Computed values

## MgZn2-type YbCd$_2$, neutral Cd vacancy (12-fold site), 36-atom host supercell, Yb-rich regime
SevenNet-0 (machine-learned potential) results
ΔE$_f$: 0.25 eV

## Ti6MoCu (I4/mmm), (100) surface, 10.7 Å film
LDA results
remark: doubtful: it includes the strain energy of another functional's geometry
E$_{surf}$: 2.09 J/m^2

## MgW$_4$Ir$_5$ (P4/mmm, no. 123), substitutional Ta on the W site (site 1 of 2), 1/16 substitution
r2SCAN results
lattice parameter along the a axis: 2.798 Å
lattice parameter c: 19.10 Å
doped-site bond distance d$_{avg}$, averaged over the 12 nearest neighbours: 2.763 Å
lattice volume change on a per-atom basis: 0.291 %

## PdGa$_5$ (I4/mcm, no. 140), substitutional Au on the Pd site, 1/4 substitution
LDA results
remark: doubtful
density of states within about 0.4 eV of the Fermi energy: 0.235 states/eV per atom

## Hf$_4$CN$_3$ (10$\bar{1}$0) (P$\bar{3}$m1, no. 164), t$_{film}$ = 13.6 Å
r2SCAN results
density of states within about 0.2 eV of the Fermi energy: 0.256 states/eV per atom

## NiCd$_3$ (Pm$\bar{3}$m, no. 221)
revTPSS results
density of states within about 0.4 eV of the Fermi energy: 0.443 states/eV per atom

## AgSbSe (0 1 0) (Pnma, no. 62), t$_{film}$ = 6.4 Å
MS-B86bl results
VBM depth below vacuum: 4.86 eV

## Sc$_5$Ir$_4$Ga (1 1 0) (P4/mmm, no. 123), t$_{film}$ = 6.8 Å
r2SCAN+SOC results
remark: doubtful: it includes the strain energy of another functional's geometry
E$_{surf}$: 1.78 J/m^2

## Ba$_2$ZnO$_3$ (C2/c, no. 15)
r2SCAN0 results
theoretical widest band gap in the vicinity of the Fermi level: 5.500 eV
theoretical E$_{gap}$ (HOMO-LUMO): 5.500 eV

## Sr2CaAs2O8 (R-3m)
PBEsol results
Debye temperature from elastic constants: 409.8 K

## ordered Ta$_{1.75}$Nb$_{0.25}$N (P3m1, no. 156), substitutional B on the N site (site 4 of 4), 1/16 substitution
PBEsol results
ΔE$_{sub}$: 0.92 eV

## Eu$_2$PI (R$\bar{3}$m, no. 166), neutral I vacancy, 28-site supercell, all Δμ = 0 relative to the elemental phases
PBEsol results
ΔE$_f$: 3.67 eV

## Cu$_8$Si (I4/mmm, no. 139)
HSE06 results
density of states within about 0.2 eV of the Fermi energy: 0.213 states/eV per atom

## Al$_2$Si$_2$O$_7$, (010)-oriented slab, thickness: approx. 12 Å, indexing: ordered cell, substitution: Ga for outermost Al
HSEsol results
electron affinity (EA): 2.85 eV

## CoPd3 (I4/mmm), Pt substituting for Pd (site 2 of 2), 1 in 24
r2SCAN results
remark: doubtful: the cells may differ in a second way, such as a distortion that only some of them made, so their differences needn't come from the stated change
density of states within about 0.4 eV of the Fermi energy: 0.931 states/eV per atom
spin polarisation of the electronic states near the Fermi level: -53.54 %
total spin magnetic moment of the cell: 24.7 Bohr magnetons

## beta-KBH$_4$ (1 0 0), t$_{film}$ = 9.3 Å
LAK results
remark: doubtful: it includes the strain energy of another functional's geometry
E$_{surf}$: 0.28 J/m^2